Calculated properties

compound & symmetry & method & CIELAB lightness L* & a* coordinate in CIELAB color space & CIELAB b* (+ yellow, − blue) & metric chroma C*_ab \\
\hline
Y2CuSe & No. 63 & r2SCAN meta-GGA & 71 & 6 & 21 & 22 \\
Sc6SbS5 & No. 12 & r2SCAN meta-GGA & 56 & 17 & -4 & 17 \\
Y3Pt3InSn2 & Amm2 & r2SCAN meta-GGA & 75 & 3 & 1 & 3 \\
ZrCuGa5 & No. 123 & r2SCAN meta-GGA & 84 & 1 & 2 & 3 \\
Sc6Pd5Sb & No. 65 & r2SCAN meta-GGA & 68 & 7 & 13 & 15 \\
Pd5Sb2Se2 & C2/m & r2SCAN meta-GGA & 83 & 0.00 & 5 & 5 \\
CaLaIn2 & I4/mmm & r2SCAN meta-GGA & 79 & 2 & 4 & 4 \\
Ba2PdGa5 & Cmcm & r2SCAN meta-GGA & 78 & -1 & 1 & 1 \\
Sc3PdZn2 & No. 164 & r2SCAN meta-GGA & 71 & 3 & 7 & 8 \\
YMg2Ag & No. 63 & r2SCAN meta-GGA & 88 & -1 & -1 & 2 \\
Ag6GaSn & No. 123 & r2SCAN meta-GGA & 91 & 2 & 20 & 20 \\
Zr3Al3C5 & No. 194 & r2SCAN meta-GGA & 59 & 5 & -7 & 9 \\
MgNi4Sn5 & C2/m & r2SCAN meta-GGA & 81 & -1 & 11 & 11 \\
W2CoRh & No. 123 & r2SCAN meta-GGA & 82 & -1 & 3 & 3 \\
La2RuRh3 & No. 194 & r2SCAN meta-GGA & 82 & 1 & -1 & 2 \\
La2RhIn & Pnma & r2SCAN meta-GGA & 75 & -1 & 1 & 1 \\
SrRuIr2Ga4 & R-3m & r2SCAN meta-GGA & 75 & 0.00 & 1 & 1 \\
Pd3Au2B & No. 71 & r2SCAN meta-GGA & 77 & 2 & 5 & 6 \\
Hf3TaNi12 & No. 123 & r2SCAN meta-GGA & 83 & -2 & 2 & 3 \\
V4C3As & No. 194 & r2SCAN meta-GGA & 79 & 3 & 7 & 8 \\
Sr2Mg3Si4 & No. 12 & r2SCAN meta-GGA & 72 & 0.00 & -2 & 2 \\
La3Pd2Cu9 & Immm & r2SCAN meta-GGA & 77 & 3 & 3 & 4 \\
Zr2Se & No. 58 & r2SCAN meta-GGA & 77 & 0.00 & 3 & 3 \\
palladium diarsenide & No. 205 & r2SCAN meta-GGA & 81 & -1 & 1 & 1 \\
Sr2Pt4SnGe3 & P-4m2 & r2SCAN meta-GGA & 82 & 1 & 9 & 9 \\
CaMg4Pd15 & No. 123 & r2SCAN meta-GGA & 80 & 0.00 & -1 & 1 \\
PdTe2Se2 & No. 12 & r2SCAN+rVV10 & 77 & 3 & 6 & 7 \\
Mg2PdBi2 & No. 72 & r2SCAN meta-GGA & 65 & 11 & -14 & 18 \\
Y2AsSe & No. 123 & r2SCAN meta-GGA & 52 & -3 & -9 & 10 \\
AgAu5Zn3 & No. 193 & r2SCAN meta-GGA & 90 & 0.00 & 13 & 13 \\
YCuAuGe2 & No. 119 & r2SCAN meta-GGA & 74 & 3 & -2 & 4 \\
CrFeRh6 & No. 123 & r2SCAN meta-GGA & 89 & 1 & 1 & 1 \\